First-principles data

A neutral Se-site vacancy (V_Se) (next to 1 Cd and 3 Zn) in rhombohedral CdZn3S2Se2 in R3m (pure-element reservoirs, 32-atom supercell) was studied in r2SCAN, where its ΔEf equals 3.69 eV. the orthorhombic Sr3MgIn (001) surface in Cmcm (11.5 Å slab) was studied in r2SCAN, where its theoretical VBM–CBM gap equals 0.00 eV. Within PBEsol, the trigonal PdAuSb2 (10-10) surface in P-3m1 (7.4 Å slab) is found to have an average DOS within approximately ±0.2 eV of the Fermi level of 0.552 states/eV per atom. Within HSE06, a neutral In vacancy (site 1 of 5) in In5GaPSb5 in Cm (36-atom cell, from the pure elements) (remark: doubtful: it includes the strain energy of another functional's geometry) is found to have a ΔEf of 3.10 eV. tetragonal Mg2LaSi2 in I4/mmm was studied in SG4, where its average DOS within approximately ±0.4 eV of the Fermi level equals 0.442 states/eV per atom. Within LDA, the hexagonal Sc3FeIn3Ge2 (10-10) surface in P-62m (6.1 Å slab) is found to have a WF of 3.94 eV. Within LDA, Y3GaO in Cmcm (remark: doubtful: it includes the strain energy of another functional's geometry) is found to have a heat of formation of -1.64 eV atom⁻¹. Within HSE06, the tetragonal Hf4NiSi (101) surface in P4/mcc (4.0 Å slab) (remark: doubtful: it includes the strain energy of another functional's geometry) is found to have an E_surf of 2.03 J m⁻².